Ir(C2H4)2(acac) on Ir(211) with 7.7 O atoms nm⁻² preadsorbed, 1.82 nm² cell, acac: acetylacetonate / r²SCAN+rVV10//rev-vdW-DF2 (remark: the same calculation in rev-vdW-DF2 missed its lab check on clean surfaces) / adsorption energy E_ads (negative = bound) -2.72 eV
Rh(MeCp)(chd) adsorbed on Rh(111) precovered with 7.6 CO per nm², 1.57 nm² cell, chd: 1,3-cyclohexadiene / r²SCAN+rVV10//rev-vdW-DF2 (remark: the same calculation in rev-vdW-DF2 missed its lab check on clean surfaces; the slab's lower magnetic state isn't used) / adsorption energy E_ads (negative = bound) -2.62 eV / change in adsorption energy relative to the clean surface (positive = weaker binding) -0.89 eV